Si₄O₅N₂ on a Si(001) substrate, Si dangling bond (backed by three Si, a centre of the Pb family) with added SH near the interface, located in Si, interface 1 at a distance of 0.9 Å by r2SCAN meta-GGA (remark: one site in one model; this method missed its lab check) -> S-H bond length (charge state 0) 1.344 Å, harmonic S-H stretch wavenumber (charge state 0) 2616 cm-1, anharmonic S-H stretch wavenumber (charge state 0) 2507 cm-1, harmonic S-D stretch wavenumber (charge state 0) 1878 cm-1, anharmonic S-D stretch wavenumber (charge state 0) 1822 cm-1